Calculated properties

PET-OMat-S+D3(BJ) (machine-learned potential) run on CdHg2Zn3Te6 (Pmm2) finished: volume = 31 Å³ per atom